Calculated properties

- KGaSe2 [I-42d]: PET-MAD-S 1.6 (machine-learned potential) elastic constant C44 15.01 GPa, Poisson's ratio (Voigt–Reuss–Hill average) 0.339, polycrystalline longitudinal sound velocity 3.267 km/s, transverse sound velocity v_t of the polycrystalline aggregate 1.612 km/s, Debye temperature from elastic constants 175.6 K
- GeSi2 [P3m1]: PBEsol on HSE06 bands + spin-orbit coupling μ_h (∥ c, 300 K) 1019 cm2/V·s, longitudinal hole mobility μ_h (along the stress, T = 300 K) 1019 cm2/V·s
- CdZn2PBr3 [#6]: r2SCAN+rVV10 E_form -0.9 eV per atom
- SrAg2Se2 [#164]: WC computed lowest direct band-gap energy E_dir 0.361 eV
- Ga3AlNAs3 [#6], under biaxial strain of -0.5% in the (001) plane: DFT (r2SCAN) (remark: without LO-TO splitting) ω_max(Γ) 523 cm⁻¹
- Na2AgAs [#63], lattice parameters set to Na2AgSb values: evGW0@r2SCAN computed band gap E_g 1.2 eV
- La2SeSHF [#156], 1/1 superlattice: DFT (PBEsol) ε_∞ (isotropic average) 7.110, mean long-wavelength refractive index 2.666, birefringence (n_e − n_o) -0.003
- Y4AsSb3 [Cmmm]: DFT (r2SCAN) E_form -1.5 eV per atom
- RhPdZnIn [Cmm2]: PET-OMat-S (machine-learned potential) (remark: doubtful: it relaxed to a cell whose proportions differ from the given one's by over 8%) highest Γ-point phonon frequency of the simulation cell 195.1 cm⁻¹
- TaFeCoPb [F-43m]: hybrid DFT (HSE06) E_form 0.3 eV per atom
- dibarium germanate [#70]: rigid-ion Morse (force field) atomic volume 19 Å³ per atom
- LaV2Si2C [#123]: PET-OMAD-S (machine-learned potential) (remark: without LO-TO splitting) ω_max(Γ) 607 cm⁻¹